First-principles data

HSE06 on r2SCAN geometries predicts that an O atom (bonded to 1 Ga and 3 Zn at 1.88 to 2.14 Å) in amorphous In-Ga-Zn oxide (In:Ga:Zn = 1:1:2) (defect-free, quenched sample 7) (remark: such values missed their lab check; a learned potential made the glass) has a quadrupole coupling C_Q of ¹⁷O of -3.29 MHz.
HSE06 on r2SCAN geometries gives an O atom (bonded to 3 Ga; 2.98 Å from the defect) at an O vacancy (charge +2; the missing O was bonded to 3 Ga; nearest metals Ga at 1.6 Å, Ga at 2.5 Å, Ga at 2.7 Å, Ga at 3.2 Å and Ga at 3.3 Å) in non-crystalline Ga$_{2}$O$_{3}$ (remark: such values missed their lab check; a learned potential made the glass) a quadrupole coupling C_Q of ¹⁷O of 5.03 MHz.
r2SCAN meta-GGA gives an O atom (bonded to 1 In and 2 Ga; 2.56 Å from the defect) at an O vacancy holding one H (charge +1; as H on metal; the missing O was bonded to 1 In, 1 Ga and 1 Zn; nearest metals In at 1.7 Å, Zn at 2.1 Å, Ga at 2.4 Å, In at 3.2 Å and In at 3.4 Å) in amorphous In-Ga-Zn-O (In:Ga:Zn = 2:3:1) (remark: such values missed their lab check; a learned potential made the glass; includes a lasting rearrangement of the glass) a quadrupole coupling C_Q of ¹⁷O of 5.92 MHz and a field-gradient asymmetry η of 0.77.
HSE06 on r2SCAN geometries predicts that an O atom (bonded to 2 In and 2 Zn; 2.36 Å from the defect) at an O vacancy (charge +2; the missing O was bonded to 2 In, 1 Ga and 1 Zn; nearest metals Ga at 1.6 Å, Zn at 1.9 Å, In at 2.5 Å, In at 2.7 Å and In at 3.3 Å) in amorphous In-Ga-Zn-O (In:Ga:Zn = 2:1:2) (remark: such values missed their lab check; a learned potential made the glass; includes a lasting rearrangement of the glass) has a quadrupole coupling C_Q of ¹⁷O of -3.29 MHz.
LAK on r2SCAN geometries gives an O atom (bonded to 3 Ga; 2.86 Å from the defect) at interstitial H (charge +1; as a hydroxyl; nearest metals Ga at 2.5 Å, Ga at 2.6 Å, Ga at 2.6 Å, Ga at 3.1 Å and Ga at 3.2 Å) in amorphous In-Ga-Zn-O (In:Ga:Zn = 1:4:1) (remark: such values missed their lab check; a learned potential made the glass) a quadrupole coupling C_Q of ¹⁷O of 5.48 MHz.
r2SCAN meta-GGA gives an O atom (bonded to 1 In and 2 Zn; to 1 In and 3 Zn without the defect; 2.99 Å from the defect) at two interstitial H from a split H2 (charge 0; as one H on metal and a hydroxyl; the metals nearest to either H are Zn at 1.6 Å, Zn at 1.7 Å, In at 2.6 Å, Zn at 2.6 Å and In at 2.6 Å) in amorphous In-Zn oxide (In:Zn = 2:1) (remark: such values missed their lab check; a learned potential made the glass) a quadrupole coupling C_Q of ¹⁷O of 4.02 MHz and a field-gradient asymmetry η of 0.68.
r2SCAN meta-GGA predicts that an O atom (bonded to 1 In and 3 Zn; to 1 In and 2 Zn without the defect; 3.36 Å from the defect) at an O vacancy with one H 3.6 Å away (charge -1; as H on metal; the missing O was bonded to 1 In and 3 Zn; the metals nearest to the vacant site are In at 2.0 Å, Zn at 2.1 Å, In at 2.4 Å, In at 2.6 Å and Zn at 3.1 Å) in In-Zn-O in the amorphous phase (In:Zn at. ratio 1:1) (remark: such values missed their lab check; a learned potential made the glass; it may ionize in a larger cell; metals trap two of the electrons, and in HSE06 such forms are almost never as stable as charge +1; the sign means little, as η is near 1) has a quadrupole coupling C_Q of ¹⁷O of 2.85 MHz and a field-gradient asymmetry η of 0.90.
HSE06 on r2SCAN geometries predicts that an O atom (bonded to 1 In and 3 Ga; 2.82 Å from the defect) at an O vacancy (charge 0; the missing O was bonded to 3 Ga; nearest metals Ga at 1.5 Å, Ga at 2.0 Å, Ga at 2.1 Å, In at 3.5 Å and Ga at 3.7 Å) in In-Ga-O in the amorphous phase (In:Ga at. ratio 1:5) (remark: such values missed their lab check; a learned potential made the glass) has a quadrupole coupling C_Q of ¹⁷O of 4.46 MHz.
LAK on r2SCAN geometries gives an O atom (bonded to 1 Ga and 3 Zn; 3.33 Å from the defect) at an O vacancy (charge 0; the missing O was bonded to 1 Ga and 3 Zn; nearest metals Zn at 1.6 Å, Zn at 1.6 Å, Zn at 1.9 Å, Ga at 2.2 Å and Ga at 3.2 Å) in Ga-Zn-O in the amorphous phase (Ga:Zn at. ratio 1:1) (remark: such values missed their lab check; a learned potential made the glass) a quadrupole coupling C_Q of ¹⁷O of -2.49 MHz.
r2SCAN meta-GGA gives an O atom (of a hydroxyl; neighbours In at 2.09 Å (which has 7 O), In at 2.19 Å (6 O), In at 2.36 Å (6 O); H at 1.006 Å; 1.01 Å from the defect) at interstitial H (charge +1; as a hydroxyl; nearest metals In at 2.3 Å, In at 2.5 Å, In at 2.8 Å, In at 2.8 Å and In at 2.8 Å) in In-Ga-O in the amorphous phase (In:Ga at. ratio 2:1) (remark: such values missed their lab check; a learned potential made the glass) a quadrupole coupling C_Q of ¹⁷O of -4.42 MHz and a field-gradient asymmetry η of 0.73.
r2SCAN meta-GGA gives an O atom (bonded to 1 In and 3 Zn at 1.90 to 2.38 Å) in amorphous In-Ga-Zn-O (In:Ga:Zn = 5:1:6) (defect-free, quenched sample 7) (remark: such values missed their lab check; a learned potential made the glass) a quadrupole coupling C_Q of ¹⁷O of -2.65 MHz and a field-gradient asymmetry η of 0.26.
r2SCAN meta-GGA gives an O atom (bonded to 2 In and 1 Ga; to 3 In and 1 Ga without the defect; 3.21 Å from the defect) at an O vacancy (charge +2; the missing O was bonded to 4 In; nearest metals In at 2.2 Å, In at 2.4 Å, In at 2.7 Å, In at 2.7 Å and In at 3.3 Å) in In-Ga-O in the amorphous phase (In:Ga at. ratio 3:1) (remark: such values missed their lab check; a learned potential made the glass; includes a lasting rearrangement of the glass) a quadrupole coupling C_Q of ¹⁷O of -4.20 MHz and a field-gradient asymmetry η of 0.52.
r2SCAN meta-GGA predicts that an O atom (bonded to 1 Ga and 3 Zn; 2.64 Å from the defect) at an O vacancy with one H 2.3 Å away (charge -1; as H on metal; the missing O was bonded to 2 Ga and 1 Zn; the metals nearest to the vacant site are Ga at 1.6 Å, Ga at 1.8 Å, Zn at 2.5 Å, Zn at 2.9 Å and Zn at 3.3 Å) in amorphous Ga-Zn oxide (Ga:Zn = 1:5) (remark: such values missed their lab check; a learned potential made the glass; metals trap two of the electrons, and in HSE06 such forms are almost never as stable as charge +1) has a quadrupole coupling C_Q of ¹⁷O of -0.78 MHz and a field-gradient asymmetry η of 0.61.
r2SCAN meta-GGA predicts that an O atom (bonded to 3 In at 2.09 to 2.21 Å) (the higher in coupling of 2 such) in amorphous In-Ga-Zn-O (In:Ga:Zn = 10:1:1) (defect-free, quenched sample 5) (remark: such values missed their lab check; a learned potential made the glass) has a quadrupole coupling C_Q of ¹⁷O of 4.73 MHz and a field-gradient asymmetry η of 0.84.
r2SCAN meta-GGA predicts that an O atom (of a hydroxyl; neighbours Ga at 2.04 Å (which has 5 O), Zn at 2.08 Å (4 O); H at 0.979 Å; 0.98 Å from the defect) at interstitial H (charge +1; as a hydroxyl; nearest metals Ga at 2.4 Å, Zn at 2.5 Å, Zn at 2.6 Å, Zn at 2.8 Å and Ga at 2.9 Å) in Ga-Zn-O in the amorphous phase (Ga:Zn at. ratio 1:2) (remark: such values missed their lab check; a learned potential made the glass; includes a lasting rearrangement of the glass) has a quadrupole coupling C_Q of ¹⁷O of -6.08 MHz and a field-gradient asymmetry η of 0.81.
HSE06 on r2SCAN geometries gives an O atom (bonded to 1 In and 3 Zn; 3.64 Å from the defect) at interstitial H (charge +1; as a hydroxyl; nearest metals Zn at 2.2 Å, Zn at 2.4 Å, Zn at 2.5 Å, Zn at 2.6 Å and Zn at 3.0 Å) in amorphous In-Zn oxide (In:Zn = 1:5) (remark: such values missed their lab check; a learned potential made the glass; includes a lasting rearrangement of the glass) a quadrupole coupling C_Q of ¹⁷O of 3.00 MHz.
r2SCAN meta-GGA gives an O atom (bonded to 4 Zn; 3.22 Å from the defect) at interstitial H (charge -1; as a hydroxyl; nearest metals Zn at 2.5 Å, Zn at 2.5 Å, In at 2.7 Å, In at 2.9 Å and Zn at 3.0 Å) in In-Zn-O in the amorphous phase (In:Zn at. ratio 1:2) (remark: such values missed their lab check; a learned potential made the glass; it may ionize in a larger cell; metals trap two of the electrons, and in HSE06 such forms are almost never as stable as charge +1; includes a lasting rearrangement of the glass) a quadrupole coupling C_Q of ¹⁷O of 2.56 MHz and a field-gradient asymmetry η of 0.37.
HSE06 on r2SCAN geometries gives an O atom (bonded to 3 In and 1 Ga; 3.41 Å from the defect) at an O vacancy with one H 3.4 Å away (charge -1; as H on metal; the missing O was bonded to 3 In and 1 Zn; the metals nearest to the vacant site are Ga at 1.6 Å, In at 1.7 Å, In at 2.4 Å, Zn at 3.0 Å and In at 3.6 Å) in amorphous In-Ga-Zn oxide (In:Ga:Zn = 2:1:1) (remark: such values missed their lab check; a learned potential made the glass; metals trap two of the electrons, and in HSE06 such forms are almost never as stable as charge +1) a quadrupole coupling C_Q of ¹⁷O of 1.94 MHz.
r2SCAN meta-GGA predicts that an O atom (of a hydroxyl; neighbours In at 2.20 Å (which has 5 O), Zn at 2.26 Å (5 O), In at 2.40 Å (6 O); H at 1.005 Å; 1.0 Å from the defect) at interstitial H (charge +1; as a hydroxyl; nearest metals In at 2.5 Å, In at 2.6 Å, Ga at 2.6 Å, Zn at 2.7 Å and In at 2.7 Å) in amorphous In-Ga-Zn-O (In:Ga:Zn = 2:1:3) (remark: such values missed their lab check; a learned potential made the glass; the sign means little, as η is near 1) has a quadrupole coupling C_Q of ¹⁷O of -3.50 MHz and a field-gradient asymmetry η of 0.83.
HSE06 on r2SCAN geometries gives an O atom (bonded to 4 In; 3.75 Å from the defect) at interstitial H (charge -1; as a hydroxyl; nearest metals Ga at 2.5 Å, In at 2.6 Å, In at 2.6 Å, Ga at 2.6 Å and In at 3.1 Å) in amorphous In-Ga-Zn-O (In:Ga:Zn = 3:1:1) (remark: such values missed their lab check; a learned potential made the glass; metals trap two of the electrons, and in HSE06 such forms are almost never as stable as charge +1) a quadrupole coupling C_Q of ¹⁷O of 3.61 MHz.
r2SCAN meta-GGA predicts that an O atom (bonded to 3 In and 1 Zn; 3.97 Å from the defect) at an O vacancy holding one H (charge +1; as H on metal; the missing O was bonded to 4 In; nearest metals In at 2.1 Å, In at 2.2 Å, In at 2.2 Å, In at 2.4 Å and In at 3.8 Å) in In-Zn-O in the amorphous phase (In:Zn at. ratio 5:1) (remark: such values missed their lab check; a learned potential made the glass; includes a lasting rearrangement of the glass) has a quadrupole coupling C_Q of ¹⁷O of 3.01 MHz and a field-gradient asymmetry η of 0.11.
r2SCAN meta-GGA gives an O atom (bonded to 2 In and 1 Ga at 1.93 to 2.18 Å) in amorphous In-Ga-Zn oxide (In:Ga:Zn = 3:2:1) (defect-free, quenched sample 3) (remark: such values missed their lab check; a learned potential made the glass) a quadrupole coupling C_Q of ¹⁷O of -3.54 MHz and a field-gradient asymmetry η of 0.85.
HSE06 on r2SCAN geometries predicts that an O atom (bonded to 2 In and 2 Ga at 1.90 to 2.29 Å) in In-Ga-O in the amorphous phase (In:Ga at. ratio 1:2) (defect-free, quenched sample 5) (remark: such values missed their lab check; a learned potential made the glass; the sign means little, as η is near 1) has a quadrupole coupling C_Q of ¹⁷O of 3.22 MHz.
r2SCAN meta-GGA predicts that an O atom (bonded to 2 In, 1 Ga and 1 Zn; to 1 In, 1 Ga and 1 Zn without the defect; 3.23 Å from the defect) at an O vacancy (charge 0; the missing O was bonded to 2 In and 1 Ga; nearest metals Ga at 1.4 Å, In at 2.0 Å, In at 2.0 Å, Ga at 3.1 Å and Zn at 3.1 Å) in InGaZnO$_{4}$ (amorphous, low density, 4.75 g/cm³) (remark: such values missed their lab check; a learned potential made the glass) has a quadrupole coupling C_Q of ¹⁷O of 3.65 MHz and a field-gradient asymmetry η of 0.68.
r2SCAN meta-GGA predicts that an O atom (bonded to 3 In; 3.56 Å from the defect) at an O vacancy holding one H (charge -1; as H on metal; the missing O was bonded to 2 In and 2 Zn; nearest metals In at 1.7 Å, In at 2.0 Å, Zn at 2.3 Å, Zn at 2.9 Å and Ga at 3.6 Å) in amorphous In-Ga-Zn-O (In:Ga:Zn = 5:1:3) (remark: such values missed their lab check; a learned potential made the glass; it may ionize in a larger cell; metals trap two of the electrons, and in HSE06 such forms are almost never as stable as charge +1) has a quadrupole coupling C_Q of ¹⁷O of 4.43 MHz and a field-gradient asymmetry η of 0.20.
LAK on r2SCAN geometries predicts that an O atom (bonded to 3 In; 3.12 Å from the defect) at an O vacancy with one H 3.7 Å away (charge -1; as H on metal; the missing O was bonded to 1 In and 2 Ga; the metals nearest to the vacant site are In at 1.5 Å, In at 2.0 Å, In at 2.4 Å, In at 3.3 Å and Ga at 3.3 Å) in In-Ga-O in the amorphous phase (In:Ga at. ratio 1:1) (remark: such values missed their lab check; a learned potential made the glass; it may ionize in a larger cell; metals trap two of the electrons, and in HSE06 such forms are almost never as stable as charge +1) has a quadrupole coupling C_Q of ¹⁷O of 5.50 MHz.
LAK on r2SCAN geometries predicts that an O atom (bonded to 2 In and 2 Zn; 3.67 Å from the defect) at an O vacancy with one H 3.6 Å away (charge -1; as H on metal; the missing O was bonded to 2 In and 2 Zn; the metals nearest to the vacant site are In at 1.8 Å, In at 2.1 Å, Zn at 2.3 Å, Zn at 2.4 Å and In at 3.5 Å) in amorphous In-Ga-Zn-O (In:Ga:Zn = 1:1:4) (remark: such values missed their lab check; a learned potential made the glass; it may ionize in a larger cell; metals trap two of the electrons, and in HSE06 such forms are almost never as stable as charge +1) has a quadrupole coupling C_Q of ¹⁷O of 3.19 MHz.
r2SCAN meta-GGA predicts that an O atom (bonded to 2 Ga and 1 Zn; 2.39 Å from the defect) at an O vacancy with one H 2.2 Å away (charge -1; as H on metal; the missing O was bonded to 2 Ga and 1 Zn; the metals nearest to the vacant site are Ga at 1.4 Å, Ga at 1.6 Å, Zn at 2.4 Å, Ga at 2.7 Å and Zn at 3.1 Å) in Ga-Zn-O in the amorphous phase (Ga:Zn at. ratio 5:1) (remark: such values missed their lab check; a learned potential made the glass; metals trap two of the electrons) has a quadrupole coupling C_Q of ¹⁷O of 5.72 MHz and a field-gradient asymmetry η of 0.53.
HSE06 on r2SCAN geometries predicts that an O atom (bonded to 4 In; to 5 In without the defect; 2.81 Å from the defect) at an O vacancy (charge +2; the missing O was bonded to 3 In and 2 Zn; nearest metals In at 2.3 Å, Zn at 2.5 Å, In at 2.5 Å, Zn at 2.5 Å and In at 2.6 Å) in amorphous In-Ga-Zn-O (In:Ga:Zn = 4:1:1) (remark: such values missed their lab check; a learned potential made the glass; includes a lasting rearrangement of the glass) has a quadrupole coupling C_Q of ¹⁷O of 1.81 MHz.